Calculated properties

Task: estimate the r2SCAN+rVV10 result for monoclinic MnP2S6Sn (#5) (remark: doubtful).
Answer: electron effective mass 0.91 electron masses

Task: estimate the r2SCAN result for the (010) surface of PtNiSi2 (Pmc21) (5.8 Å film).
Answer: mean distance to the nearest neighbour 2.299 Å, distance between the film's outermost nuclei 4.538 Å and shortest distance between two atoms 2.270 Å

Q: What does HSE06@PBE give for the (11-20) surface plane of trigonal Al3AsSb2 (#156) (4.3 Å thick film)?
A: The ionization energy is 5.65 eV.

Task: estimate the PBE result for cubic Mg4O3S (#221).
Answer: formation energy -2.06 eV per atom

Q: What does PBEsol give for tetragonal Co3Ru2Si5 (#123)?
A: The density of states within about 0.2 eV of the Fermi level is 0.500 states/eV per atom.

Task: estimate the PBE result for monoclinic Al5As2GaPSb3 (#6).
Answer: density 3.961 g/cm³, mean distance to the nearest neighbour 2.510 Å, lattice constant a 5.919 Å, lattice constant b 4.207 Å, lattice constant c 12.64 Å and β of the conventional cell 90.07 °

Task: estimate the PBE result for the (010) surface of YSc4N5 (Immm) (9.2 Å film).
Answer: ionization energy 3.39 eV

Task: estimate the PBEsol result for the (001) surface plane of tetragonal NaO4Re (#88) (8.7 Å thick film).
Answer: calculated band gap 3.50 eV